Simulation summary

Crystal  Space group  Case  Theory  Remark  Result
1T-SnSe2  P-3m1  at 2 GPa  DFT-LDA  without LO-TO splitting  highest zone-center phonon frequency 244 cm-1
PbMgSe2  Cm  -  rev-vdW-DF2  -  formation energy -0.73 eV/atom